At the r2SCAN + transition-state theory level, hydrogen interstitial (H_i) in low-density amorphous InGaZnO4, density 4.75 g/cc (sample #3, 168 atoms) (remark: a learned potential made the glass; not checked against measurements) shows a H/D diffusivity ratio, DH/DD, at 100 °C of 3.6, a H/D diffusivity ratio, DH/DD, at 200 °C of 2.4, a H/D diffusivity ratio, DH/DD, at 300 °C of 2.1 and a H/D diffusivity ratio, DH/DD, at 400 °C of 1.9.